Computed values

Formula & Symmetry & System & Theory & Remark & Theoretical electronic band gap [eV] \\
\hline
GeTiO4 & C2, no. 5 & cell parameters taken from GeSiO4 & PBEsol & doubtful & 3.80 \\